First-principles data

ordered Al₀.₂₅In₀.₇₅P (space group P-43m, No. 215), -1% [110] uniaxial strain / DFT-PBEsol / cell volume per atom 23.9 Å^3/atom
ordered In₀.₂₅Ga₀.₇₅Se₀.₅S₀.₅ (space group P3m1, No. 156) / HSE06@PBE / calculated minimum direct band gap 1.572 eV
Ca₃Cl₂Cu₂O₄ (space group I4/mmm, No. 139), biaxially strained by +1% in the (001) plane / DFT-PBEsol (remark: doubtful) / density of states within about 0.4 eV of the Fermi energy 0.155 states/eV per atom
ordered In₀.₇₅Al₀.₂₅N (space group Pm, No. 6), biaxially strained by -3% in the (001) plane / PBEsol+D3(BJ) / calculated minimum direct band gap 0.475 eV